DFT results

Crystal; Space group; Theory; Mean electron mass [electron masses]
monoclinic Zn₂(SO₄)S; No. 4; DFT (r2SCAN); 0.38